Calculated properties

[rev-vdW-DF2] CH3CH(CH3)O on Al-terminated γ-TiAl(110): smallest bond length between O of the adsorbate and Al of the surface = 1.90 Å, length of the C–C bond in the adsorbed state = 1.52 Å, C–O bond length in the adsorbate = 1.47 Å
[r²SCAN+rVV10] EtCOOH adsorbed on bare NiAl(110), non-dissociative adsorption, θ = 1.08 nm⁻²: shortest O_ads–Al_surf bond distance = 1.92 Å, largest change in C-O bond length on adsorption = -0.054 Å, largest change in O-H bond length on adsorption = 0.041 Å
[rev-vdW-DF2] adsorbed SiO on Al-terminated Al3Ti(110) (remark: some starts fell apart, so it may be short-lived): smallest bond length between O of the adsorbate and Al of the surface = 1.91 Å, smallest bond length between O of the adsorbate and Ti of the surface = 2.30 Å, smallest bond length between Si of the adsorbate and Al of the surface = 2.55 Å, smallest bond length between Si of the adsorbate and Ti of the surface = 2.77 Å, O–Si bond length in the adsorbate = 1.85 Å